Computed values

K2CuAuO2 (space group Imm2, #44) by HSE06+D3 -> magnetization M 0.00 Bohr magnetons per atom
BeSnGeO4 (space group Cm, #8) by r2SCAN -> magnetization M 0.00 Bohr magnetons per atom
AgNi2Cl7 (space group P2/c, #13) by r2SCAN -> magnetization M 0.20 Bohr magnetons per atom
YPt4Al (space group Pmma) by r2SCAN -> magnetization M 0.00 Bohr magnetons per atom